DFT results

r²SCAN+rVV10 run on Ti₂ZrTe₄ (C2/m, No. 12) finished: site moments (Zr) = -0.17 μB, site moments (Ti) = 0.80 μB
r2SCAN meta-GGA run on Co₉GdSi₂ (I4₁/amd, No. 141) finished: site moments (Gd) = -7.25 μB, site moments (Si) = -0.08 μB